TiI4 adsorbed on bare TiN(100), coverage 0.86 per nm², intact | r2SCAN+rVV10 | shortest interfacial I-Ti bond, adsorbate I to substrate Ti 2.89 Å | shortest interfacial Ti-N bond, adsorbate Ti to substrate N 1.99 Å | largest change in iodine-titanium bond length on adsorption 0.251 Å